Calculated properties

| crystal | symmetry | system | theory | remark | EA [eV] |
|---|---|---|---|---|---|
| RbBS3 | P21/c | (001) surface, 11.2 Å film | LDA | - | 2.9 |
| tetragonal Mg$_2$CdZnO$_4$ | I-42m | (100) facet, 7.1 Å thick layer | HSE06 | - | 6.0 |
| ordered In$_{0.5}$Ga$_{0.5}$Te | - | two-dimensional structure | r²SCAN+rVV10 | doubtful | 4.0 |
| monoclinic FrVTe$_2$ | C2/c | (001) facet, 5.6 Å thick layer | HISS | doubtful: this k-mesh is coarse for a metal | 3.9 |